Calculated properties

Q: What does DFT (PBE) give for Ni3AgAl4 in Cmmm (+1.5% biaxial strain in the (001) plane)?
A: The mean density of states in a window of roughly ±0.2 eV centred on E_F is 0.326 states/eV per atom.

Q: What does WC give for Hg2MoO4 (mercurous molybdate) in I4/mmm?
A: The mean density of states in a window of roughly ±0.2 eV centred on E_F is 0.397 states/eV per atom.

Task: estimate the PW91 result for RhNiAl2 in P4/mmm.
Answer: mean density of states in a window of roughly ±0.2 eV centred on E_F 0.439 states/eV per atom, average band velocity magnitude at E_F 4.497 10⁵ m/s, G_H 80.40 GPa, aggregate Young's modulus Y (VRH) 209.8 GPa, elastic modulus C11 250.3 GPa and elastic modulus C12 136.6 GPa

Task: estimate the PW91 result for NbFeZn2 in P4/mmm.
Answer: mean density of states in a window of roughly ±0.2 eV centred on E_F 0.539 states/eV per atom, average band velocity magnitude at E_F 4.211 10⁵ m/s, spin polarisation near the Fermi level -14.88 % and maximum atom-resolved spin moment 2.390 Bohr magnetons

Task: estimate the PBE+SOC result for NaCl-type cerium monoxide (-1% biaxial strain in the (111) plane) (remark: doubtful).
Answer: mean density of states in a window of roughly ±0.2 eV centred on E_F 1.554 states/eV per atom

Q: What does PBE+D3(BJ) give for TaMoS2Se2 in P3m1 (at 1.5 GPa)?
A: The mean density of states in a window of roughly ±0.2 eV centred on E_F is 0.438 states/eV per atom.

Q: What does DFT-LDA give for an isolated sheet of TaNbMo2Se8?
A: The mean density of states in a window of roughly ±0.2 eV centred on E_F is 0.619 states/eV per atom.

Q: What does DFT (r2SCAN) give for Mn4InAlB4 in Cmmm (+2.25% shear strain between [001] and [100])?
A: The mean density of states in a window of roughly ±0.2 eV centred on E_F is 0.639 states/eV per atom, the spin polarisation near the Fermi level is -26.35 % and the maximum atom-resolved spin moment is 1.707 Bohr magnetons.

Q: What does DFT (PBEsol) give for Ru2CoCu in Pmmm (remark: doubtful)?
A: The mean density of states in a window of roughly ±0.2 eV centred on E_F is 1.367 states/eV per atom and the average band velocity magnitude at E_F is 2.978 10⁵ m/s.

Task: estimate the DFT (PBEsol) result for rock-salt scandium antimonide in Fm-3m.
Answer: mean density of states in a window of roughly ±0.2 eV centred on E_F 0.184 states/eV per atom, average band velocity magnitude at E_F 6.852 10⁵ m/s, G_H 37.98 GPa, aggregate Young's modulus Y (VRH) 97.13 GPa, elastic modulus C11 173.1 GPa and elastic modulus C12 23.12 GPa

Task: estimate the DFT-LDA result for WPt in Pmma (on the lattice of WAg).
Answer: mean density of states in a window of roughly ±0.2 eV centred on E_F 0.624 states/eV per atom and average band velocity magnitude at E_F 4.286 10⁵ m/s

Q: What does DFT-LDA give for FeCoNiAl in P4mm (+4.5% shear strain between [100] and [001])?
A: The mean density of states in a window of roughly ±0.2 eV centred on E_F is 1.026 states/eV per atom, the average band velocity magnitude at E_F is 2.063 10⁵ m/s, the spin polarisation near the Fermi level is -60.61 % and the maximum atom-resolved spin moment is 2.615 Bohr magnetons.

Q: What does DFT-LDA give for an isolated sheet of ZrSnTe4?
A: The mean density of states in a window of roughly ±0.2 eV centred on E_F is 0.345 states/eV per atom.

Q: What does r2SCAN+rVV10 give for Hf3Zr3C4 in P3m1?
A: The mean density of states in a window of roughly ±0.2 eV centred on E_F is 0.215 states/eV per atom.

Task: estimate the DFT (PBEsol) result for TiNbGa2 in Pmmm (-0.75% biaxial strain in the (001) plane).
Answer: mean density of states in a window of roughly ±0.2 eV centred on E_F 0.500 states/eV per atom, average band velocity magnitude at E_F 4.733 10⁵ m/s and strain energy 1.680 meV/atom

Task: estimate the DFT (PBEsol) result for Pb2TiNbO6 in P4/mmm.
Answer: mean density of states in a window of roughly ±0.2 eV centred on E_F 0.273 states/eV per atom